Calculated properties

a-InGaZnO (In:Ga:Zn = 1:2:1), Zn atom (bonded to 4 O; 3.12 Å from the defect) at an O vacancy with one H 3.9 Å away (charge -1; as H on metal; the missing O was bonded to 1 In and 2 Ga; the metals nearest to the vacant site are In at 1.4 Å, Ga at 1.7 Å, Zn at 2.2 Å, Ga at 2.8 Å and Zn at 3.6 Å)
functional: DFT (r2SCAN)
remark: not checked against measurements; a learned potential made the glass; metals trap two of the electrons, and in HSE06 such forms are almost never as stable as charge +1; without the cell's charged background, about 0.2 eV higher per unit of positive charge; with the core hole its sign may differ
initial-state zinc 1s core-electron binding energy minus its mean value in the film without defects: -0.16 eV
initial-state chemical shift of the Zn 1s XPS binding energy from the same atom's defect-free value: 0.30 eV